Cs2Rb2HgBi2 (R-3m), Sn substituting for Bi, 1 in 8 | DFT (r2SCAN) | energy of substitution 1.22 eV
Cu3Au-type Ir3Ti, Mo(Ti), 1-in-8 replacement | PET-MAD-S 1.6 (machine-learned potential) | energy of substitution 1.59 eV
intermetallic AgCuAu2Sn2 (C2/m), Cd(Ag), 1-in-6 replacement | DFT (PBEsol) | energy of substitution 0.09 eV
MgCd5HgTe7 (magnesium cadmium mercury telluride) (P1), I(Te) (site 5 of 7), 1-in-14 replacement | hybrid DFT (HSE06) (remark: doubtful: it includes the strain energy of another functional's geometry) | energy of substitution 1.01 eV
tantalum tetratelluride (TaTe4) (C2/c), Co(Ta), 1-in-6 replacement | DFT (PBEsol) | energy of substitution 2.31 eV
MgLa3AlS7 (P63), Se substituting for S (site 3 of 3), 1 in 14 | DFT (r2SCAN) | energy of substitution 0.45 eV
4Hb-tantalum(IV) sulfide (P63/mmc), Mg(Ta) (site 1 of 2), 1-in-12 replacement | SevenNet-0 (machine-learned potential) (remark: doubtful: it includes the strain energy of another functional's geometry) | energy of substitution 0.62 eV
intermetallic Ti2TaAl9 (P-1), Si(Al) (site 3 of 4), 1-in-18 replacement | DFT (PBEsol) | energy of substitution -0.21 eV
ZnGeO3 (Pnma), B substituting for Zn, 1 in 8 | SevenNet-0 (machine-learned potential) | energy of substitution -0.43 eV
intermetallic RuCoCu2 (P4/mmm), Mn(Co), 1-in-9 replacement | PET-OMat-S (machine-learned potential) | energy of substitution -0.40 eV
L21 AlCo2Ta, Sb(Ta), 1-in-8 replacement | PET-OMat-S (machine-learned potential) | energy of substitution 1.48 eV
W2MoN3 (tungsten molybdenum nitride) (P-6m2), C(N) (next to 6 W), 1-in-12 replacement | DFT (PBEsol) | energy of substitution -0.26 eV
Al4Hf2NbC6 (aluminum hafnium niobium carbide) (R-3m), Zr(Hf), 1-in-8 replacement | BEEF-vdW (remark: doubtful: it includes the strain energy of another functional's geometry) | energy of substitution 0.15 eV
intermetallic Ca4MgAg5 (P4/mmm), In(Mg), 1-in-4 replacement | MACE-MPA-0 (machine-learned potential) | energy of substitution 0.13 eV
Cu3Au-type MnPt3, Si(Mn), 1-in-8 replacement | DFT (r2SCAN) | energy of substitution 0.86 eV
Ga2AlB2P5 (Cm), Sn substituting for Ga (site 2 of 2), 1 in 10 | r2SCAN+SOC (remark: doubtful: it includes the strain energy of another functional's geometry) | energy of substitution 2.25 eV